Formula & Space group & Theory & Magnetic moment per atom [μB/atom] \\
\hline
CsCu4Cl7 & Pmn21 & r2SCAN+U+rVV10 & 0.2 \\